First-principles data

* Cs2LiFeCl6 (space group Fm-3m, #225), (110) surface plane, 14.1 Å thick: r2SCAN meta-GGA (remark: not the ground state) EA 5.6 eV
* Sr5Se4Te (space group I4/m, #87), (001) surface plane, 12.6 Å thick: r²SCAN+D3(BJ) EA 2.2 eV
* CdHg2S3 (space group Cmc21, #36), (100) surface plane, 18.6 Å thick: HISS+SOC EA 4.0 eV
* WMoSSe3, neutral selenium vacancy defect (site 1 of 3) in a sheet, 36-atom simulation cell: r2SCAN meta-GGA (remark: doubtful) EA 4.6 eV